sodium stannate (No. 12) was studied in the learned potential PET-MAD, where its energy of the lowest competing structure found relative to the crystal (both relaxed with a machine-learned potential only) equals 93 meV/atom.